Simulation summary

## ZnSe, (V_Se–H_i) defect complex, C2v-symmetric defect, net charge +1
PBEsol at r2SCAN's lattice results
mean H–Zn distance over 2 neighbors of the defect H atom in a 64-site cell with one k-point: 1.781 Å